First-principles data

With r2SCAN+rVV10, we obtain for Mn2CsAsPo [No. 12] a mass per unit volume of 5.91 g/cm³, an energy relative to competing phases of -3 meV/atom and a cohesive energy (E_coh) of 3.32 eV per atom.

Calculations on Ga2Ca2O5 [No. 46] with r2SCAN yield a mass per unit volume of 4.58 g/cm³, an energy relative to competing phases of 9 meV/atom and a cohesive energy (E_coh) of 5.30 eV per atom.

Calculations on Lu2Po2S [No. 166] with HSE06+D3 yield a mass per unit volume of 9.46 g/cm³ and an energy relative to competing phases of 123 meV/atom.

With r2SCAN, we obtain for Ag7Cr2F9 [P3] a mass per unit volume of 6.45 g/cm³, an energy relative to competing phases of 67 meV/atom, a cohesive energy (E_coh) of 3.68 eV per atom and a density of states at the Fermi energy of 0.05 per eV per atom.

Calculations on IrTeCl [No. 164] with r2SCAN+D4 yield a mass per unit volume of 8.25 g/cm³.

Calculations on Ti3InO [Pm-3m] with PBE yield a mass per unit volume of 6.11 g/cm³, an energy relative to competing phases of 32 meV/atom, a cohesive energy (E_coh) of 5.37 eV per atom and a density of states at the Fermi energy of 1.15 per eV per atom.

Calculations on CrTaOCl5 [P1] with r2SCAN+U yield a mass per unit volume of 3.96 g/cm³ and an energy relative to competing phases of 101 meV/atom.

With r2SCAN, we obtain for VCo3 [Pm-3m] a mass per unit volume of 8.73 g/cm³, an energy relative to competing phases of 42 meV/atom, a cohesive energy (E_coh) of 4.75 eV per atom and a density of states at the Fermi energy of 0.66 per eV per atom.

Calculations on Al5Ir3 [No. 193] with r2SCAN yield a mass per unit volume of 9.94 g/cm³, an energy relative to competing phases of 197 meV/atom, a cohesive energy (E_coh) of 5.64 eV per atom and a density of states at the Fermi energy of 0.37 per eV per atom.

Calculations on Rh7La2 [No. 166] with r2SCAN yield a mass per unit volume of 10.34 g/cm³, an energy relative to competing phases of 10 meV/atom, a cohesive energy (E_coh) of 5.59 eV per atom and a density of states at the Fermi energy of 0.92 per eV per atom.

Calculations on ZrCI [No. 12] with r2SCAN+rVV10 yield a mass per unit volume of 6.00 g/cm³, an energy relative to competing phases of 139 meV/atom, a cohesive energy (E_coh) of 5.87 eV per atom and a density of states at the Fermi energy of 0.25 per eV per atom.

With PBE, we obtain for IrRhSi [No. 62] a mass per unit volume of 13.12 g/cm³, an energy relative to competing phases of 21 meV/atom, a cohesive energy (E_coh) of 6.48 eV per atom and a density of states at the Fermi energy of 0.62 per eV per atom.

With r2SCAN+U, we obtain for Fe2Li5O8 [No. 3] a mass per unit volume of 3.40 g/cm³.

Calculations on TcFeO3 [No. 2] with r2SCAN+U yield a mass per unit volume of 6.16 g/cm³.

With r2SCAN+D3, we obtain for Gd2TeS2 [No. 164] a mass per unit volume of 6.27 g/cm³ and an energy relative to competing phases of 1 meV/atom.

With r2SCAN, we obtain for Li8SnSi [R-3m] a mass per unit volume of 2.02 g/cm³, an energy relative to competing phases of 30 meV/atom, a cohesive energy (E_coh) of 2.35 eV per atom and a density of states at the Fermi energy of 0.18 per eV per atom.

Calculations on Rh3La2Si5 [No. 72] with r2SCAN yield a mass per unit volume of 6.90 g/cm³, an energy relative to competing phases of -1 meV/atom, a cohesive energy (E_coh) of 5.75 eV per atom and a density of states at the Fermi energy of 0.49 per eV per atom.

Calculations on VB2N2 [No. 194] with r2SCAN yield a mass per unit volume of 4.64 g/cm³, a cohesive energy (E_coh) of 5.84 eV per atom and a density of states at the Fermi energy of 0.313 per eV per atom.

With r2SCAN, we obtain for KBrO3 [No. 160] a mass per unit volume of 3.28 g/cm³ and an energy relative to competing phases of 140 meV/atom. When it is measured, the density is 3.24 g/cm³.

With r2SCAN+rVV10, we obtain for β-BiKS2 a mass per unit volume of 4.83 g/cm³, an energy relative to competing phases of -74 meV/atom and a cohesive energy (E_coh) of 3.36 eV per atom.

With PBE, we obtain for FeMoB [No. 62] (no spin) a mass per unit volume of 8.73 g/cm³, a cohesive energy (E_coh) of 6.19 eV per atom and a density of states at the Fermi energy of 1.14 per eV per atom.

Calculations on Mn2Li2OSe2 [No. 139] with r2SCAN+rVV10 yield a mass per unit volume of 4.32 g/cm³, an energy relative to competing phases of 66 meV/atom and a cohesive energy (E_coh) of 3.99 eV per atom.

With r2SCAN+U, we obtain for V4MnO5 [No. 166] a mass per unit volume of 5.48 g/cm³ and an energy relative to competing phases of 50 meV/atom.

With r2SCAN+rVV10, we obtain for Mn2OF3 [No. 12] a mass per unit volume of 4.29 g/cm³ and a cohesive energy (E_coh) of 4.73 eV per atom.

With r2SCAN+rVV10, we obtain for Zr2SbSe5I [No. 12] (no spin) a mass per unit volume of 5.34 g/cm³ and a cohesive energy (E_coh) of 4.44 eV per atom.

Calculations on CuSi2BN4 [No. 121] with r2SCAN yield a mass per unit volume of 4.57 g/cm³, an energy relative to competing phases of 230 meV/atom and a cohesive energy (E_coh) of 5.69 eV per atom.

Calculations on CaB2O4 [No. 5] with r2SCAN yield a mass per unit volume of 3.27 g/cm³ and a cohesive energy (E_coh) of 6.58 eV per atom. In experiments on CaB2O4 (calciborite, Pccn), the density is 2.885 g/cm³ (X-ray density).

With PBE, we obtain for Cr2CuS4 [No. 55] a mass per unit volume of 4.26 g/cm³, an energy relative to competing phases of 337 meV/atom, a cohesive energy (E_coh) of 3.74 eV per atom and a density of states at the Fermi energy of 0.49 per eV per atom.

Calculations on Ru2MgSc3 [No. 123] with r2SCAN yield a mass per unit volume of 5.29 g/cm³, an energy relative to competing phases of -21 meV/atom, a cohesive energy (E_coh) of 4.89 eV per atom and a density of states at the Fermi energy of 0.60 per eV per atom.

Calculations on Ti2HfB4 [No. 71] with r2SCAN yield a mass per unit volume of 7.30 g/cm³, an energy relative to competing phases of 4 meV/atom, a cohesive energy (E_coh) of 6.75 eV per atom and a density of states at the Fermi energy of 0.28 per eV per atom.

With vdW-DF-cx, we obtain for Bi2O2Se [No. 139] a mass per unit volume of 9.56 g/cm³ and an energy relative to competing phases of -74 meV/atom.

Calculations on Ti2CO [No. 166] with PBE yield a mass per unit volume of 5.08 g/cm³, an energy relative to competing phases of -81 meV/atom, a cohesive energy (E_coh) of 7.15 eV per atom and a density of states at the Fermi energy of 0.43 per eV per atom.